First-principles data

optB88-vdW//rev-vdW-DF2 predicts that the surface reaction CH3_ads → CH2_ads + H_ads on single-crystal Mo(111) (remark: not checked against measurements) has a ΔE of reaction with adsorbates at infinite separation of -0.07 eV. HSE06 on r²SCAN geometries gives an O atom (neighbours Ga at 1.85 Å (which has 3 O), Ga at 1.88 Å (4 O), In at 2.16 Å (5 O); 3.07 Å from the defect) at an O vacancy (charge +1; the missing O was bonded to 1 In and 2 Ga; nearest metals Ga at 1.9 Å, In at 2.2 Å, Ga at 2.6 Å, Zn at 3.2 Å and Zn at 3.3 Å) in reduced-density amorphous InGaZnO4 (ρ = 4.75 g cm⁻³) (remark: a learned potential made the glass; this form is never the stable one in HSE06) a s-orbital spin population in the atom's PAW sphere of 0.007 electrons and an atomic p spin population (PAW sphere) of 0.039 electrons. r²SCAN+rVV10 predicts that a C atom (in C12H34N4Zr; bonded to 3 H and C; 1.3 Å above the adsorbate-free surface's top heavy atom; one of 3 alike) of reacted Zr(NEtMe)4 (turned into C12H34N4Zr (with H2 from the slab, on O)) on non-crystalline SiO2 carrying 4.1 OH per nm² of surface (θ = 0.69 nm⁻²) (remark: one small patch, and a learned potential made the glass; the surface is metastable, as it has a lower form; other products may be lower) has a bond distance R(C–H) of 1.09 Å and a bond distance R(C–C) of 1.52 Å. optB88-vdW on rev-vdW-DF2 geometries predicts that an ordered monolayer of the alcohol C8H18O (R-OH → RO* + ½ H2, R = octyl) on bare Ru(0001) (remark: not checked against measurements; a small difference, which magnifies errors) has a grafting energy per additional molecule between grafting densities of 3.97 and 4.54 nm⁻² (negative = favourable) of -2.0 eV and a grafting energy per additional molecule between grafting densities of 4.54 and 5.29 nm⁻² (negative = favourable) of -1.4 eV. r²SCAN+rVV10 predicts that the reaction GeH3CH3(g) → GeH2CH3* + H* (dissociative adsorption) at the two atoms of one dimer (bare Si and bare Si) on 2×1-reconstructed clean Si(001) (lateral cell area of 2.36 nm²) has an interatomic distance of the newly created Ge-Si bond in the reaction product of 2.38 Å and an interatomic distance of the newly created H-Si bond in the reaction product of 1.49 Å. r²SCAN+rVV10 predicts that the reaction O-H* + O-HfCl3* → (O)2HfCl2* + HCl (later ligand exchange; following O-H* + HfCl4 → O-HfCl3* + HCl; the grafted Hf is bonded to two O and one OH of the surface; one surface proton has also moved) on hydroxylated monoclinic HfO2(001), with 7.6 bridging OH per nm² (1.06 nm² cell) (remark: the saddle may be that of another motion) has a ZPE correction to Ea of -0.08 eV.